Calculated properties

HSE06 run on zinc-blende ZnSe, Se vacancy, in the q = +2 charge state (remark: a lower structure may have been missed; this charge state may not be the stable one) finished: zinc–vacancy separation for the 4 closest zinc atoms = 3.07 Å
r2SCAN ΔSCF on r2SCAN+rVV10 geometries run on hydroxylated rutile SnO2(110) with 4.7 terminal and 4.7 bridging OH per nm², Si atom (in Cl5Si2; bonded to 3 Cl and Si) of the adsorbed product of the step O-H* + Si2Cl6 → O-Si(SiCl3)Cl2* + HCl (SiCl3 = trichlorosilyl), areal coverage of 0.78 per square nanometer (remark: not checked against measurements; the product may have lower forms) finished: BE(Si 2p3/2) − BE(Si 2p3/2, Si bonded to 3 Cl and Si in Si2Cl6 gas) = -1.23 eV, initial-state Si 2p3/2 CLS vs. Si with 3 Cl and one Si as nearest neighbors in Si2Cl6 vapor = -0.43 eV, final-state contribution to the Si 2p3/2 core-level shift relative to Si bonded to 3 Cl and Si in gas-phase Si2Cl6 = -0.80 eV
ωB97M-V//r2SCAN+rVV10 run on amorphous SiO2 with 4.1 F/nm², ligand transfer F* + HI → I* + HF, which hands I to a top Si atom (originally bonded to 3 O and 1 F), 1.45 nm^2 surface supercell (remark: not checked against measurements; one patch of a glass that a learned potential made; the surface is metastable, as it has a lower form) finished: adsorption energy of the reactant in the initial state, negative when bound = -0.33 eV, E_rxn, isolated reactants to isolated products = 0.78 eV, reaction energy with products still adsorbed, relative to the separated reactants = 0.60 eV, ΔE_des of the gaseous product = 0.18 eV
r²SCAN run on gallium(III) arsenide (GaAs) in F-43m, As on the Ga sublattice at the As-terminated core of the 60° perfect dislocation, Burgers vector 1/2⟨110⟩, line along ⟨110⟩, glide plane (111), core structure: glide set, with a 5/7 ring and a single period, one defect per 16.0 Å of line finished: shortest interatomic distance from As in the bulk crystal (charge state +1) = 2.55 Å, Löwdin partial charge of As in the bulk for the +1 charge state = 0.22 e, m_Hirshfeld(As) in the bulk, q = +1 = 0.07 μB
HSE06 on r2SCAN geometries run on amorphous 1:2:1 indium-gallium-zinc oxide, O atom (bonded to 1 In, 1 Ga and 1 Zn; 2.54 Å from the defect) at interstitial H (charge -1; as H on metal; nearest metals Zn at 1.6 Å, Ga at 1.9 Å, Ga at 3.0 Å, Ga at 3.1 Å and Ga at 3.2 Å) (remark: such values missed their lab check; a learned potential made the glass; usually not the lowest form at this charge) finished: C_Q(¹⁷O) = 5.15 MHz
r²SCAN run on amorphous In-Ga-Zn oxide (In:Ga:Zn = 3:2:1), O atom (neighbours Zn at 2.02 Å (which has 4 O), Zn at 2.08 Å (4 O), In at 2.13 Å (5 O), In at 2.44 Å (6 O), In at 2.45 Å (5 O); 2.45 Å from the defect) at interstitial H (charge -1; as H on metal; nearest metals In at 1.9 Å, In at 1.9 Å, Zn at 2.3 Å, In at 2.7 Å and Ga at 3.3 Å) (remark: not checked against measurements; a learned potential made the glass; usually not the lowest form at this charge; without the cell's charged background, about 0.2 eV higher per unit of positive charge; with the core hole its sign may differ) finished: initial-state ΔBE(O 1s) vs. the O mean in the defect-free film = -0.30 eV, initial-state O 1s core-level shift (CLS) from the same atom's binding energy in the pristine structure = -0.20 eV
r²SCAN run on carbon (C) in Fd-3m, Na interstitial at the 90° Shockley partial dislocation, Burgers vector 1/6⟨112⟩, line along ⟨110⟩, glide plane (111), core structure: glide set, with the double-period reconstruction, one defect per 10.1 Å of line finished: shortest interatomic distance from Na in the bulk crystal (charge state +1) = 1.73 Å, Löwdin partial charge of Na in the bulk for the +1 charge state = 0.86 e
ωB97M-V//ωB97X-D3(BJ) run on gaseous Hf(NMe2)2(OSiH3), name: bis(dimethylamido)(siloxo)hafnium (remark: not checked against measurements) finished: adiabatic ionization energy = 5.64 eV
HSE06 run on silicon-I, (V_Si + Bi_Si) complex, charge +1, spin 1, about Cs symmetry, nucleus: Si with 4 Si at 2.35 to 2.36 Å, 5.89 Å from the atom with the most spin, mean of 2 alike (remark: the ground state is unsure) finished: net unpaired spin inside the atomic Voronoi polyhedron = 0.014 electrons, l = 0 projected spin population in the atom's PAW sphere = 0.001 electrons, p-projected spin magnetization within the atom's PAW sphere = 0.005 electrons, d-orbital spin population in the atom's PAW sphere = 0.001 electrons
r²SCAN run on amorphous 2:3:1 indium-gallium-zinc oxide, O atom (bonded to 1 In, 1 Ga and 1 Zn at 1.83 to 2.10 Å), defect-free quenched configuration #5 (remark: such values missed their lab check; a learned potential made the glass) finished: C_Q(¹⁷O) = 4.68 MHz, EFG asymmetry parameter η = 0.85
DD-RSH-CAM run on trigonal LN, point defect Pd_Nb (remark: a further charge may be stable) finished: lowest charge state that is stable = -4 e
binary-encounter-Bethe (BEB) theory on G0W0 levels//ωB97X-D3(BJ) run on gaseous CoClBr2, name: dibromochlorocobalt (remark: not checked against measurements) finished: k_iz (Maxwellian, T_e = 2 eV) = 3.3e-16 m³/s, k_iz (Maxwellian, T_e = 3 eV) = 3e-15 m³/s, k_iz (Maxwellian, T_e = 5 eV) = 2e-14 m³/s, k_iz (Maxwellian, T_e = 10 eV) = 1e-13 m³/s